DFT results

Co–La pair (neutral atoms, isolated), lowest electronic state found, relative to the separated-atom limit; scalar-relativistic CCSD(T) (remark: not checked against measurements; less sure, as one determinant describes the pair poorly); interaction energy ΔE_int at 1.3 Å: 27.01 eV; interaction energy ΔE_int at 1.4 Å: 14.61 eV; interaction energy ΔE_int at 1.5 Å: 6.945 eV; interaction energy ΔE_int at 1.6 Å: 2.328 eV; interaction energy ΔE_int at 1.8 Å: -1.757 eV; interaction energy ΔE_int at 2 Å: -2.535 eV
a-InGaZnO4 at a low density of 4.75 g/cm³, Ga atom (bonded to 4 O; 3.83 Å from the defect) at interstitial H (charge +1; as a hydroxyl; nearest metals Ga at 2.4 Å, Ga at 2.6 Å, Zn at 2.7 Å, Zn at 2.9 Å and In at 3.2 Å); r2SCAN meta-GGA (remark: such values missed their lab check; a learned potential made the glass); C_Q(⁷¹Ga): 23.6 MHz; η (EFG): 0.84
process that consumes TaCl5(g) and 5 AlI3(g) and evolves 5 AlClI2(g) and 5/2 I2(g) per atom of solid tantalum deposited; optB88-vdW//rev-vdW-DF2 (remark: this method missed its lab check, putting depositions too far uphill); reaction energy (electronic): 3.70 eV; reaction Gibbs energy at 200 °C with all gaseous species at partial pressures of 1 bar: 2.55 eV; reaction Gibbs energy at 300 °C with all gaseous species at partial pressures of 1 bar: 2.32 eV; reaction Gibbs energy at 400 °C with all gaseous species at partial pressures of 1 bar: 2.09 eV
a (100) superlattice of rutile TiO2 and SiO2, 1 and 3 cation planes in turn, stress-free, space group P2/m; DD-PBE0 on r2SCAN+rVV10 geometries (remark: not checked against measurements); calculated VBM–CBM gap: 3.2 eV